quartz (silica) [No. 154], (P_{Si} + Hᵢ) complex, M_tot = 1 μ_B at q = +1, M_tot = 0 μ_B at q = 0, metastable state at q = 0 / HISS (remark: it has rearranged away from the named sites; one charge is never the lowest (negative U); one vibration describes it poorly; such values missed their lab check) / Huang–Rhys factor in charge state +1, starting from the geometry of charge state 0 24 / accepting-mode phonon energy ħΩ for charge state +1, along the +1/0 configuration coordinate 75 meV / Huang–Rhys factor in charge state 0, starting from the geometry of charge state +1 26 / accepting-mode phonon energy ħΩ for charge state 0, along the +1/0 configuration coordinate 79 meV / emission FWHM at 0 K for electron capture in charge state +1 0.65 eV / PL band width W(0 K) for hole capture by the 0 state 0.61 eV
ordered Hf₀.₅Zr₀.₅O₂ [No. 7], (C_{O} + La_{Zr}) complex, polar orthorhombic phase, Hf and Zr in alternate (001) planes, charge 0, spin 1/2, on the O site with 1 Hf and 2 Zr at a mean 2.11 Å, about C1 symmetry, nucleus: La with 7 O at 2.33 to 2.97 Å and 1 C at 2.53 Å, part of the defect, 2.53 Å from the atom with the most spin / PBEsol on HSE06 geometries (remark: the isotropic part lacks core polarization) / isotropic part of the ¹³⁹La hyperfine tensor -27.3 MHz / axial component T of the ¹³⁹La A-tensor (A∥ = a_iso + 2T) 7.49 MHz
clean Ir(111), band of the C-H stretch of CH3 bonded to N (the highest in wavenumber of 3 such; 2 modes per cell) at the reacting site before the step NMe2* + H* → HNMe2 (earlier: HNMe2 dissociates at a bond to H), simulation cell of 1.0 nm² / rev-vdW-DF2 (remark: such values missed their lab check in r2SCAN+rVV10) / intensity-weighted mean harmonic frequency 2927 cm-1
bulk solid AgCl [Fm-3m], etch reaction AgCl(s) + pyridine(g) → AgCl(py)(g) (py = pyridine) / ωB97M-V//r²SCAN+rVV10 (remark: only r2SCAN+rVV10 has a lab check's verdict) / net reaction energy per atom removed 1.03 eV